- ordered Sr₀.₂₅Ca₀.₇₅F₂ (Pm3̄m, cubic): DFT-HSE06 (remark: doubtful: it includes the strain energy of another functional's geometry) alloy formation enthalpy from the Fm3̄m parent compounds CaF₂ and SrF₂ 12.08 meV/atom
- ordered Sr₀.₅Ca₀.₅F₂ (P4/mmm, tetragonal): optB88-vdW (remark: doubtful: it includes the strain energy of another functional's geometry) alloy formation enthalpy from the Fm3̄m parent compounds CaF₂ and SrF₂ 17.35 meV/atom